Formula & Space group & Functional & Result \\
\hline
Fm-3m LaMg3(110) on P21/c La2SiO5(100), fit 2 & - & r2SCAN+rVV10 & shortest distance across 2.34 Å; interface dipole 2.14 eV \\
Hg$_{0.375}$Cd$_{0.125}$Mg$_{0.5}$Te/Hg$_x$Cd$_{1-x}$Te (x = 0.6875), pseudomorphic on CdTe(001) & - & HSE06 + spin-orbit coupling & electron barrier from the first layer into the second -0.780 eV; hole barrier from the first layer into the second -0.429 eV; theoretical first layer's gap 1.31 eV; theoretical second layer's gap 0.105 eV \\
NiZrGe & Pnma & r2SCAN & shear modulus 90 GPa; Young's modulus 228 GPa \\
Li$_3$NbO$_4$(100) [I-43m] deposited on SrTiO$_3$(100) [Pm-3m] & - & r2SCAN+rVV10 & work of separation 1.18 J/m²; shortest distance across 1.96 Å; interface dipole -0.566 eV \\